DFT results

We ran r2SCAN on infinite-layer SrFeO2 in P4/mmm and found that its net magnetization is 0.90 μB per atom. When TiMo3CN3 in P3m1 (-1.5% biaxial strain in the (11-20) plane) is calculated with PBE, the mean atomic volume is 10.0 Å³ per atom. We ran GFN1-xTB (tight binding) on W4S5Se3 in Cm (-1% uniaxial strain along [001]) and found that its direction-averaged hole mass mh (harmonic mean) is 1.292 mₑ. We ran PBEsol on Pt8GeSi7 in Pm ((100) in-plane biaxial strain of +3%) and found that its mean atomic volume is 15.5 Å³ per atom. When BiI3 in P-3 is calculated with LDA, the me* is 0.47 mₑ. When CdZn4Te5 in I-4m2 (under uniaxial strain of -0.5% in the [001] direction) is calculated with PET-OMAD-S (machine-learned potential), the mean atomic volume is 29.1 Å³ per atom. When BaMg2PAs in P4mm is calculated with PBEsol, the mean atomic volume is 28.3 Å³ per atom. We ran r²SCAN+rVV10 on WMo2N3 in P-3m1 and found that its DOS within ~0.4 eV of EF is 0.454 states/eV per atom.